Calculated properties

Crystal	Case	Theory	Remark	Vertical photoluminescence energy for hole capture at charge -1 [eV]
monoclinic HfO2	substitutional F on the O site (F_O), on the O site with 3 Hf neighbours at a mean 2.08 Å, net spin 1 μB at charge 0 and 0 μB at charge -1	DD-r²SCAN	a lower electronic state was found; the host also self-traps holes; such values missed their lab check	5.36